DFT results

compound  case  functional  remark  result
a free-standing (111) film of 10 cation layers cut from polar orthorhombic (Pca21) HfO2  polar axis c, with 4 H2O taken up on each face and 1 × (H⁺ taken off on the positive face and H⁺ added on the negative face) per 45 Å² cell  r2SCAN+rVV10  not checked against measurements  spacing between cation layers 7 and 8 (counted from the polarization's positive face) 2.940 Å; spacing between cation layers 8 and 9 (counted from the polarization's positive face) 2.938 Å; spacing between cation layers 9 and 10 (counted from the polarization's positive face) 2.930 Å
unsupported (011) nanosheet comprising 8 cationic layers of m-Hf0.5Zr0.5O2 (P21/c)  alternating Hf and Zr planes, 3 NH3 adsorbed per 38 Å² cell on each surface  r2SCAN+rVV10  not checked against measurements; sensitive to the arrangement of H  spacing between cation layers 7 and 8 (counted from the face with the higher vacuum level) 1.498 Å